First-principles data

molybdenum sesquioxide (Mo2O3) (space group No. 167) (+1.5% uniaxial strain along [11-20], other dimensions held) was studied in HSE06, where its density of states within about 0.2 eV of the Fermi energy equals 0.107 states/eV per atom. AlHf2Si2 (space group No. 71) (+1.6% biaxial strain in the (010) plane, other dimensions held) was studied in LDA, where its density of states within about 0.2 eV of the Fermi energy equals 0.428 states/eV per atom. Within r2SCAN, Sn4Au2Pd (space group No. 166) is found to have a density of states within about 0.2 eV of the Fermi energy of 0.401 states/eV per atom. Within LDA (VWN), SrZn5 (space group P6/mmm) (remark: doubtful) is found to have a density of states within about 0.2 eV of the Fermi energy of 0.361 states/eV per atom. Within rVV10, LaCa2O2 (space group No. 166) is found to have a density of states within about 0.2 eV of the Fermi energy of 0.454 states/eV per atom. Within r2SCAN, ordered CaMg1.5Zn0.5 (space group No. 166) is found to have a density of states within about 0.2 eV of the Fermi energy of 0.611 states/eV per atom, a free-carrier plasma energy averaged over all directions of 5.407 eV, an in-plane Drude plasma frequency of 5.284 eV, a Drude plasma frequency for light polarized along c of 5.645 eV, an orientationally averaged ρλ figure of merit of 12.07 10⁻¹⁶ Ω m² and a product of resistivity and electron mean free path in the ab plane of 12.53 10⁻¹⁶ Ω m². PdAu3 (space group I4/mmm) was studied in HSE06, where its density of states within about 0.2 eV of the Fermi energy equals 0.253 states/eV per atom and its average band velocity magnitude at EF equals 11.78 10⁵ m/s. Within TM, ordered Si0.5Sn0.5 (space group No. 8) (at 3 GPa) is found to have a density of states within about 0.2 eV of the Fermi energy of 0.066 states/eV per atom. Within PBEsol, In2AsN (space group No. 123) (at 8 GPa) is found to have a density of states within about 0.2 eV of the Fermi energy of 0.391 states/eV per atom and an average band velocity magnitude at EF of 5.699 10⁵ m/s. Within LDA, NiMo2Ti3 (space group No. 123) is found to have a density of states within about 0.2 eV of the Fermi energy of 0.983 states/eV per atom. Within TM, AlNi2Fe2 (space group No. 166) is found to have a density of states within about 0.2 eV of the Fermi energy of 0.909 states/eV per atom, a spin polarization near the Fermi level of -53.31 % and a largest atomic spin magnetic moment of 2.475 μB. GaFeGe (space group No. 216) was studied in HSEsol (remark: doubtful: a missing or small moment may come from starting with too little spin, or none), where its density of states within about 0.2 eV of the Fermi energy equals 0.669 states/eV per atom and its average band velocity magnitude at EF equals 5.571 10⁵ m/s. ZrSi2Ge (space group No. 139) was studied in PBEsol, where its density of states within about 0.2 eV of the Fermi energy equals 0.519 states/eV per atom, its average band velocity magnitude at EF equals 5.456 10⁵ m/s, its elastic stiffness constant C11 equals 157.5 GPa, its elastic stiffness constant C12 equals 147.4 GPa, its elastic stiffness constant C13 equals 64.19 GPa and its elastic stiffness constant C33 equals 171.0 GPa. Within AM05, AlAg5 (space group No. 123) is found to have a density of states within about 0.2 eV of the Fermi energy of 0.285 states/eV per atom. Within HISS, Ti4AuCu (space group P4/mmm) (on the lattice of Ti4NiCu) is found to have a density of states within about 0.2 eV of the Fermi energy of 0.299 states/eV per atom. Cu4BaAs2 (space group No. 65) was studied in r2SCAN, where its density of states within about 0.2 eV of the Fermi energy equals 0.375 states/eV per atom. Within HSE06, GaNiPdTi (space group No. 216) (on the lattice of TiPdNiAl) is found to have a density of states within about 0.2 eV of the Fermi energy of 0.551 states/eV per atom, a spin polarization near the Fermi level of 8.30 % and a largest atomic spin magnetic moment of 0.182 μB. ZnNbTa (space group No. 129) was studied in r²SCAN+SOC, where its density of states within about 0.2 eV of the Fermi energy equals 0.975 states/eV per atom. Within HSE06, CdRh2Sn (space group Fm-3m) is found to have a density of states within about 0.2 eV of the Fermi energy of 0.480 states/eV per atom and an average band velocity magnitude at EF of 4.809 10⁵ m/s. Ta3Sn (space group Pm-3n) (-1.5% uniaxial strain along [111], other dimensions held) was studied in HSE06 (remark: doubtful: the k-mesh, or the interpolation on it, may be too coarse), where its density of states within about 0.2 eV of the Fermi energy equals 0.842 states/eV per atom. Within r²SCAN+rVV10+SOC, PbZnCuAgSe4 (space group No. 82) is found to have a density of states within about 0.2 eV of the Fermi energy of 0.234 states/eV per atom. PtMn2Ge (space group No. 123) was studied in optB86b-vdW+SOC, where its density of states within about 0.2 eV of the Fermi energy equals 0.836 states/eV per atom, its largest atomic spin magnetic moment equals 3.039 μB and its highest atom-resolved orbital moment mL in absolute value equals 0.040 μB. Within LDA (VWN), CuZrGe2 (space group No. 129) is found to have a density of states within about 0.2 eV of the Fermi energy of 0.413 states/eV per atom. Within PBEsol, ZrTaCGe (space group No. 187) (on the lattice of HfZrCGe) is found to have a density of states within about 0.2 eV of the Fermi energy of 0.570 states/eV per atom.